When a substitutional lithium impurity at the zinc site (Li_Zn) in Zn₂GeSiP₄ (I4̄) is calculated with a hydrogen-like model (on r²SCAN's band mass) (remark: a hydrogen-like estimate), the deepest defect transition level, from the nearer of the VBM and CBM is 0.04 eV and the defect acceptor level above the valence band edge is 0.04 eV. We ran r²SCAN+rVV10 on Ca₂AlO₃Cl (P4/nmm) and found that its bulk modulus is 72 GPa.